Computed values

LaCuSbCl (R3m)
functional: revPBE
average volume per atom: 40 Å^3/atom

TaIrO4 (P21/c), at 15 GPa
functional: r²SCAN+D3(BJ)-ATM
average volume per atom: 10 Å^3/atom